{"formula": "unsupported 6-cation-layer HfO₂ (001) slab cleaved from the monoclinic P21/c phase", "case": "2×1 cell, bare, doped with 2 La for Hf and 1 O vacancy per 53 Å² cell, dopants in the middle layers", "xc": "PBEsol on r²SCAN+rVV10 geometries", "remark": "not checked against measurements; the doped film is only metastable", "La dissolution energy from hexagonal-phase La₂O₃, with monoclinic HfO₂ as by-product [eV per La]": 0.952, "magnitude of the dopant-induced change in the vacuum potential step across the slab [eV]": 0.54}